First-principles data

Formula, Symmetry, System, Theory, Remark, Result
zinc-blende AlAs, F-43m, "Se on As's site, in its lowest form at each charge", r2SCAN, not checked against measurements, "triply degenerate eigenvalue of the elastic dipole tensor (q = +1, E_F = E_v, > 0 for dilatation of the crystal) 0.5 eV"
reaction Ru(chd)(CO)3* → Ru(CO)3* + chd* on Ru(10-15) precovered with 5.9 O per nm², -, "1.69 nm² cell, chd: 1,3-cyclohexadiene", r2SCAN+rVV10//rev-vdW-DF2, "the same calculation in rev-vdW-DF2 missed its lab check on clean surfaces' barriers; a ligand is bound by another atom than usual; the layer rearranges into a higher form than its reference, and a lower one may exist; an adsorbed state may be short-lived; the barrier may be far too high, as the path may not begin at the reactant's lowest pose; the search may have missed a lower arrangement of the layer; DFT didn't follow the whole path", E_a from the adsorbed reactant 1.68 eV